crystal; space group; case; method; mean electron mass [m_e]
tetragonal AuAlGeSe4; I-4; -; mBEEF; 0.16
C4H8Cl2N8Zn; P21/c; at 1.5 GPa; HSE06+D3(BJ); 2.29
triclinic C18H12N4; P-1; +1.5% equibiaxial strain in (001); HSE06+D3; 1.70
monoclinic Ba2SnSe2S2; P2_1/m; -; vdW-DF-cx; 0.37
monoclinic gallium aluminum arsenide Ga4Al3As7; C2; ordering with C2 symmetry, 62% of pairs unlike; DFT (LDA); 0.07
cubic Cs2NaNF6; Fm-3m; 3 GPa; DFT-r2SCAN; 1.60
tetragonal potassium aluminum selenide KAlSe2; I4/mcm; -; HLE17; 0.30
Cd4Zn4Se7Te; Pmm2; -; PBEsol+D3; 0.07